Computed values

When Rh2Au in P-3m1 is calculated with DFT (LDA), the volume is 15 Å³/atom.
We ran rVV10 on C2Cl4N3As in Cmcm and found that its volume is 20 Å³/atom.
We ran SevenNet-l3i5 (machine-learned potential) on Re5Si in Cmmm and found that its volume is 15 Å³/atom.
We ran rVV10 on α-KrF2 (under 1 GPa pressure) and found that its volume is 17 Å³/atom.